DFT results

Task: estimate the DFT-r2SCAN result for Y3ZnN (Pm-3m).
Answer: density ρ 5.31 g cm⁻³, ΔE vs. competing phases 54 meV atom⁻¹, E_coh 4.65 eV atom⁻¹ and DOS at E_F 0.47 per eV per atom

Q: What does DFT-r2SCAN give for Ca4Cu3Al (Cm)?
A: The density ρ is 3.14 g cm⁻³, the ΔE vs. competing phases is 60 meV atom⁻¹, the E_coh is 3.07 eV atom⁻¹ and the DOS at E_F is 0.62 per eV per atom.

Q: What does DFT-PBEsol give for ThB12 (Fm-3m)?
A: The density ρ is 5.56 g cm⁻³, the ΔE vs. competing phases is -2 meV atom⁻¹ and the DOS at E_F is 0.12 per eV per atom.

Task: estimate the r²SCAN+rVV10 result for Pd2SnAs (P2_1/c).
Answer: density ρ 9.31 g cm⁻³, ΔE vs. competing phases 51 meV atom⁻¹, E_coh 4.28 eV atom⁻¹ and DOS at E_F 0.40 per eV per atom

Q: What does DFT-r2SCAN give for TlCu4Te3 (Pmmm) (no spin)?
A: The density ρ is 6.24 g cm⁻³, the E_coh is 3.13 eV atom⁻¹ and the DOS at E_F is 0.272 per eV per atom.

Q: What does DFT-r2SCAN give for Heusler Pd2MnSb (Fm-3m)?
A: The density ρ is 9.69 g cm⁻³, the ΔE vs. competing phases is 40 meV atom⁻¹, the E_coh is 3.94 eV atom⁻¹ and the DOS at E_F is 0.32 per eV per atom.

Task: estimate the r²SCAN+rVV10 result for Sc10Sn3Sb3 (P-62m).
Answer: density ρ 5.32 g cm⁻³, ΔE vs. competing phases 0 meV atom⁻¹, E_coh 4.70 eV atom⁻¹ and DOS at E_F 0.72 per eV per atom

Task: estimate the DFT-r2SCAN result for Tl4Mo5O17 (P-1).
Answer: density ρ 6.10 g cm⁻³, ΔE vs. competing phases 1 meV atom⁻¹ and E_coh 5.14 eV atom⁻¹